Pb2SnSSe2 in Immm by r²SCAN+rVV10 → theoretical band gap 0.16 eV
AlNbO4 in Cmmm, under biaxial strain of +1.6% in the (010) plane by HSE06@PBE → theoretical band gap 3.42 eV